Computed values

missing oxygen atom with 2 added hydrogen atoms near the interface of o-HfO2(100) on a-SiO2, 0.7 Å into the orthorhombic HfO2 from interface 1
functional: r2SCAN
remark: one site in one model; shallow levels aren't counted; the passivant doesn't stay bonded at the defect; a charge that is stable in HSE06 wasn't tried in r2SCAN; its depth differs with its charge
q_stable at EF = E_VBM of orthorhombic HfO2: 4 e
stable charge q for EF at the CBM of orthorhombic HfO2: 0.00 e